DFT-LDA run on PbGeO3 (space group Cm), -2% uniaxial strain along [100] finished: a-axis length = 13.34 Å, unit-cell edge length b = 2.970 Å, c-axis lattice parameter = 7.236 Å, volumetric mass density = 7.745 g/cm^3, average nearest-neighbor distance ⟨d_NN⟩ = 1.908 Å, distance from oxygen to the closest atom in its first coordination shell = 1.734 Å [experimental value: unstrained PbGeO3 (phase not stated): density = 6.54 g/cm³ (single crystal)]
GGA-PBE run on Zr3Ti2O10 (space group I4/mmm), at 1.5 GPa finished: a-axis length = 3.537 Å, c-axis lattice parameter = 25.03 Å, volumetric mass density = 5.612 g/cm^3, average nearest-neighbor distance ⟨d_NN⟩ = 2.154 Å, distance from zirconium to the closest atom in its first coordination shell = 2.186 Å, maximum distance from Zr to its first-shell neighbors = 2.189 Å
r²SCAN run on In4AsSb3 (space group Cmmm) finished: a-axis length = 7.694 Å, unit-cell edge length b = 14.39 Å, c-axis lattice parameter = 3.765 Å, volumetric mass density = 7.164 g/cm^3, average nearest-neighbor distance ⟨d_NN⟩ = 3.085 Å
GGA-PBE run on Zr2CO (space group R-3m) finished: a-axis length = 3.288 Å, c-axis lattice parameter = 16.32 Å, volumetric mass density = 6.864 g/cm^3, average nearest-neighbor distance ⟨d_NN⟩ = 2.305 Å
GGA-PBEsol run on PdIr5Ge2Si (space group Amm2), at 3 GPa finished: a-axis length = 3.698 Å, unit-cell edge length b = 11.07 Å, c-axis lattice parameter = 6.265 Å, volumetric mass density = 16.07 g/cm^3, average nearest-neighbor distance ⟨d_NN⟩ = 2.423 Å, average distance from the Ir site to its first coordination shell = 2.646 Å
GGA-PBEsol run on SnZn2GeO6 (space group R3), +1.5% uniaxial strain along [0001] finished: a-axis length = 5.142 Å, c-axis lattice parameter = 13.79 Å, volumetric mass density = 6.598 g/cm^3, average nearest-neighbor distance ⟨d_NN⟩ = 1.947 Å, distance from germanium to the closest atom in its first coordination shell = 1.898 Å, maximum distance from Ge to its first-shell neighbors = 1.953 Å
GGA-PBE run on Li2NiZrO4 (space group C2/m), -0.8% uniaxial strain along [010] finished: a-axis length = 10.07 Å, unit-cell edge length b = 3.115 Å, c-axis lattice parameter = 5.186 Å, volumetric mass density = 4.717 g/cm^3, average nearest-neighbor distance ⟨d_NN⟩ = 2.060 Å, distance from nickel to the closest atom in its first coordination shell = 2.125 Å
GGA-PBE run on LaLuO3 (space group P3m1), -1.6% uniaxial strain along [0001] finished: a-axis length = 3.778 Å, c-axis lattice parameter = 5.900 Å, volumetric mass density = 8.239 g/cm^3, maximum distance from O to its first-shell neighbors = 3.103 Å, average transverse strain = 0.372 %
GGA-PBEsol run on ZnSiO3 (space group Imm2), -2.4% biaxial strain in the (100) plane finished: a-axis length = 2.789 Å, unit-cell edge length b = 10.60 Å, c-axis lattice parameter = 5.727 Å, volumetric mass density = 5.550 g/cm^3, average nearest-neighbor distance ⟨d_NN⟩ = 1.801 Å, distance from oxygen to the closest atom in its first coordination shell = 1.728 Å [experimental value: unstrained ZnSiO3 (amorphous): density = 3.86 g/cm³ (glass)]
GGA-PBEsol run on AlIn6P4As3 (space group R3m), +1% uniaxial strain along [0001] finished: a-axis length = 4.167 Å, c-axis lattice parameter = 72.46 Å, volumetric mass density = 4.866 g/cm^3, average nearest-neighbor distance ⟨d_NN⟩ = 2.537 Å, distance from aluminum to the closest atom in its first coordination shell = 2.372 Å, maximum distance from Al to its first-shell neighbors = 2.496 Å
GGA-PBEsol run on ZrAlCN (space group P4/mmm), -0.75% biaxial strain in the (001) plane finished: a-axis length = 3.101 Å, c-axis lattice parameter = 4.552 Å, volumetric mass density = 5.473 g/cm^3, average nearest-neighbor distance ⟨d_NN⟩ = 2.192 Å, distance from aluminum to the closest atom in its first coordination shell = 2.192 Å, maximum distance from Al to its first-shell neighbors = 2.276 Å
rev-vdW-DF2 run on Pb3P2As4Cl4 (space group P3m1), at 4 GPa finished: a-axis length = 6.191 Å, c-axis lattice parameter = 9.187 Å, volumetric mass density = 6.127 g/cm^3, average nearest-neighbor distance ⟨d_NN⟩ = 2.405 Å, distance from chlorine to the closest atom in its first coordination shell = 2.147 Å, maximum distance from Cl to its first-shell neighbors = 2.595 Å
GGA-PBEsol run on MnNa2GeS4 (space group I-42m), -3.6% biaxial strain in the (110) plane finished: a-axis length = 7.107 Å, c-axis lattice parameter = 5.988 Å, volumetric mass density = 3.321 g/cm^3, average nearest-neighbor distance ⟨d_NN⟩ = 2.426 Å, distance from sulfur to the closest atom in its first coordination shell = 2.226 Å, maximum distance from S to its first-shell neighbors = 2.399 Å
GGA-PBEsol run on GaMn3N (space group P4/mmm) (remark: not the ground state) finished: a-axis length = 3.745 Å, c-axis lattice parameter = 3.731 Å, volumetric mass density = 7.886 g/cm^3, average nearest-neighbor distance ⟨d_NN⟩ = 2.024 Å, distance from gallium to the closest atom in its first coordination shell = 2.643 Å, maximum distance from Ga to its first-shell neighbors = 2.648 Å
PBE+U run on MnCrK2F8 (space group P2_1/c) finished: a-axis length = 6.036 Å, unit-cell edge length b = 7.709 Å, c-axis lattice parameter = 7.715 Å, cell angle beta (conventional cell) = 91.00 deg
PBE+D3(BJ) run on ZrSnSSe3 (space group P3m1) finished: a-axis length = 3.759 Å, c-axis lattice parameter = 11.98 Å, volumetric mass density = 5.425 g/cm^3, average nearest-neighbor distance ⟨d_NN⟩ = 2.661 Å, distance from selenium to the closest atom in its first coordination shell = 2.707 Å, maximum distance from Se to its first-shell neighbors = 2.709 Å